{"formula": "HfO2", "sg": "P4_2/nmc, No. 137", "case": "Ag in an interstitial position (Ag_i)", "xc": "DFT (r2SCAN)", "remark": "this charge state isn't settled", "distance from the Ag atom to its nearest neighbour, O (charge +4) [Å]": 1.96, "distance from the Ag atom to its nearest neighbour, O (charge +3) [Å]": 1.99, "distance from the Ag atom to its nearest neighbour, O (charge +1) [Å]": 2.27, "distance from the Ag atom to its nearest neighbour, O (charge -1) [Å]": 2.25, "distance from the Ag atom to its nearest neighbour, O (charge -3) [Å]": 2.21}
{"formula": "rutile TiO2", "case": "Ag in an interstitial position (Ag_i)", "xc": "DFT (r2SCAN)", "distance from the Ag atom to its nearest neighbour, O (charge +3) [Å]": 1.92}